{"compound": "Cs2LiTbCl6", "space_group": "Fm-3m", "method": "a search for hops corrected in HSE06 (with a learned potential, which alone relaxed some or all structures)", "migration barrier for Cl by vacancies along the easiest path, by HSE06 [eV]": 0.752}